[transition-state theory on optB88-vdW//r2SCAN+rVV10] a-SiO2 (4.1 OH/nm²), reaction O-H* + Ru(PhEt)(Et-chd) → O-Ru(PhEt)(Et-chd·H)* (Ru(PhEt)(Et-chd) = (1-ethyl-1,4-cyclohexadiene)(ethylbenzene)ruthenium) at a full inhibitor layer of acetic acid (bound by AcOH + OH* → C2H3O2* + H2O; 3.4 per nm²), less one molecule per cell,, 1.45 nm² cell, gas at 10 Pa (remark: not checked against measurements; a spectator ligand has slipped on or left its metal; an unconfirmed saddle; one patch of a glass that a learned potential made; the slab has a lower form; with estimated vibrations): decadic logarithm of the reverse reaction rate constant, k in s⁻¹, at 250 °C = 6.6
[HSE06 on r2SCAN geometries] amorphous form of InGaZnO4, O atom (neighbours Ga at 1.88 Å (which has 3 O), Zn at 2.00 Å (4 O), Zn at 2.07 Å (4 O), In at 2.29 Å (6 O); 2.72 Å from the defect) at an O vacancy (charge +1; the missing O was bonded to 1 In, 1 Ga and 2 Zn; nearest metals Ga at 1.9 Å, Zn at 2.3 Å, In at 2.4 Å, Zn at 2.4 Å and In at 3.6 Å) (remark: a learned potential made the glass; it may ionize in a larger cell; this form is never the stable one in HSE06): local s spin magnetization inside the PAW sphere = 0.011 electrons, l = 1 projected spin population in the atom's PAW augmentation sphere = 0.057 electrons
[transition-state theory on optB88-vdW//r2SCAN+rVV10] a-MoO3 surface (4.1 OH nm⁻²) representing the native oxide of molybdenum, reaction butanal → C4H7O* + H* (as an enolate), 1.46 nm² cell, gas at 10 Pa (remark: r2SCAN+rVV10 missed its lab check on sticking probabilities; one patch of a glass that a learned potential made; with estimated vibrations): log10 of the first-order rate constant for reaction of the adsorbed species, in s⁻¹, at 250 °C = -1.5
[one-shot HSE06 on r2SCAN+rVV10 orbitals and geometries] (11-20)-cut slab of B4 (wurtzite, P63mc) ZnO with 10 cationic layers and vacuum on both sides, with 1 H2O taken up on each face per 29 Å² cell (remark: not checked against measurements): relative energy (bulk P63mc wurtzite plus free H2O at 0 K set to zero) = 77.3 meV per cation
[rev-vdW-DF2] Al(iPr-amd) adsorbed on Cu(111), iPr-amd: N,N'-diisopropylacetamidinate (remark: this method missed its lab check): ΔE_form (ref. Al(s), CH4(g), NH3(g), H2(g)) = 4.45 eV
[PBEsol ΔSCF on r2SCAN+rVV10 geometries] hydroxylated (0001) surface of α-Al2O3 with a bridging OH density of 15.3 nm⁻², surface Al atom (bonded to 5 O; 1.4 Å below the adsorbate-free surface's top heavy atom) beside the adsorbed product of the step O-H* + MoF6 → O-MoF5* + HF, coverage 0.73 per nm² (remark: its lab check passed, but had no case like this; the product may have lower forms): Al 2p3/2 binding energy shift relative to the substrate peak = 0.57 eV
[TASK on r2SCAN geometries] C-doped InP (F-43m, 3.1×10²⁰ cm⁻³, 1.56% of P sites substituted), periodic array of neutral dopants, at the undoped r2SCAN+rVV10 lattice, no spin-orbit coupling (remark: the same calculation in HSE06 missed its lab check): optical band gap widening of the undoped host with the same number of holes in the rigid-band model = 0.213 eV, rigid-band optical mass of the undoped host at the same hole density = 0.487 m_0, rigid-band unscreened plasma energy of the pristine host at equal hole density = 0.932 eV
[PBE0-D3(BJ)/SMD//B3LYP-D4] the aqueous reaction H2O2 + Si(SiH3)2(OSiH3)2 → H2O + Si(SiH3)(OSiH3)3, undissociated molecules at 1 mol/L in pure water, no explicit solvent (remark: checked against only a few measurements): Gibbs free energy change for the reaction at 25 °C = -521.8 kJ/mol